| Formula | Symmetry | System | Method | Remark | Result |
|---|---|---|---|---|---|
| amorphous SiOₓ with x = 1.75 (modelled as Si40O70) | - | one N2 molecule, at one cell's lowest site, centred 3.05 Å from the nearest atom of the undisturbed glass, closest contact N to O 3.08 Å | r²SCAN+rVV10 | not checked against measurements; the glass is a bond-switching model | solution energy E<sub>sol</sub> (gas-phase reference, negative = bound) -0.26 eV; zero-point correction to the dissolution energy 0.02 eV |
| WSi2 | I4/mmm | P trapped at a vacancy of W, P next to 7 Si and 1 W, including the vacancy's formation, P taken from PH3 with release of H2, removed W referred to the pure element | r²SCAN+rVV10 on rescaled r²SCAN geometries | not checked against measurements; vacancy energies converge slowly with the cell's size in this crystal | energy of solution ΔE<sub>sol</sub> (ZPE not included) 5.29 eV; heat of solution with the ZPE correction calculated in r2SCAN 5.10 eV |
| amorphous HfSiO<sub>4</sub> with one added La atom | - | charge state +1, E<sub>F</sub> at midgap, averaged over the lowest-energy site of each cell | PBEsol on r²SCAN geometries | not checked against measurements; a learned potential made the glass; charge or spin leaves the guest in some cells | dissolution energy relative to bulk La -2.93 eV; solution energy relative to an isolated La atom -7.68 eV |
| Ni2Si | Pnma | La on Si's site | PBEsol on r²SCAN geometries | not checked against measurements | heat of solution of lanthanum (references: bulk La and bulk Si) 3.64 eV |
| GeS<sub>2</sub> in non-crystalline form | - | one H2O molecule, lowest-energy interstitial site of one cell, centre 2.41 Å from the nearest pristine host atom, shortest contact with the host H···S 2.14 Å | PBE0-D3(BJ) on r²SCAN+rVV10 geometries | not checked against measurements; a learned potential made the glass; bonds of the glass change | solution energy E<sub>sol</sub> (gas-phase reference, negative = bound) -0.62 eV |
| MoP | P-6m2 | Zn on P's site | optB86b-vdW on r²SCAN geometries | not checked against measurements | heat of solution of zinc (references: bulk Zn and bulk P) 2.12 eV |
| niobium carbide (NbC) | Fm-3m, No. 225 | Cd substitutional on C | PBEsol on r²SCAN geometries | not checked against measurements; the ideal crystal is unstable in this method | dissolution energy of Cd with bulk Cd and diamond as reference states 5.88 eV |
| Al<sub>3</sub>O<sub>3</sub>N in non-crystalline form | - | one N2 molecule, lowest-energy interstitial site of one cell, centre 2.11 Å from the nearest pristine host atom, shortest contact with the host N···Al 2.33 Å | r²SCAN+rVV10 | not checked against measurements; a learned potential made the glass; for the intact gas, which may also react with the glass | solution energy E<sub>sol</sub> (gas-phase reference, negative = bound) 2.26 eV; zero-point correction to the dissolution energy 0.08 eV |
| NbAl3 | I4/mmm | K on Nb's site, rich limits set by the pure elements or spontaneous vacancies, ignoring other compounds | RPBE on r²SCAN geometries | not checked against measurements | dissolution energy of K from bulk K (Nb-rich) 5.47 eV; dissolution energy of K from bulk K (Al-rich) 3.79 eV |
| amorphous W<sub>2</sub>C with one added Ge atom | - | largest interstitial voids as initial sites, relaxed, arithmetic mean over sites | PBEsol on r²SCAN geometries | not checked against measurements; a learned potential made the glass; an estimate, as the glass settled further at some sites | dissolution energy relative to bulk Ge 0.79 eV |
| titanium disilicide (TiSi<sub>2</sub>) | Cmcm, No. 63 | Au substitutional on Ti | r2SCAN | not checked against measurements | heat of solution of gold (references: bulk Au and bulk Ti) 4.63 eV |
| diniobium nitride (Nb<sub>2</sub>N) | P-31m, No. 162 | Pd substitutional on Nb | PBEsol on r²SCAN geometries | not checked against measurements | heat of solution of palladium (references: bulk Pd and bulk Nb) 2.40 eV |
| Na<sub>2</sub>Si<sub>2</sub>O<sub>5</sub> in non-crystalline form | - | one H2O molecule, lowest-energy interstitial site of one cell, centre 2.34 Å from the nearest pristine host atom, shortest contact with the host H···O 1.58 Å | PBE0-D3(BJ) on r²SCAN+rVV10 geometries | not checked against measurements; a learned potential made the glass; for the intact gas, which may also react with the glass | solution energy E<sub>sol</sub> (gas-phase reference, negative = bound) -1.26 eV |
| Fe | Im-3m | interstitial Cl, ferromagnetic, most stable site, Cl taken from HCl with release of H2 | r²SCAN on rescaled RPBE geometries | not checked against measurements; the small cell strains the interstitial, raising its energy; this functional tends to overestimate metals' moments | energy of solution ΔE<sub>sol</sub> (ZPE not included) 4.73 eV; dissolution energy with RPBE zero-point correction 4.74 eV |
| extra Ta atom in fluorosilicate glass (SiOF) with 7% F | - | charge state +2, E<sub>F</sub> at midgap, averaged over the lowest-energy site of each cell | HSE06 on r²SCAN geometries | not checked against measurements; the glass is a bond-switching model | solution energy relative to an isolated Ta atom -2.69 eV |
| ScAl intermetallic | Pm-3m, No. 221 | Fe substitutional on Al, chemical potentials bounded by the elemental phases or spontaneous vacancy formation, competing compounds not considered | r2SCAN | not checked against measurements | dissolution energy of Fe from bulk Fe (Sc-rich) -0.35 eV; dissolution energy of Fe from bulk Fe (Al-rich) 0.64 eV |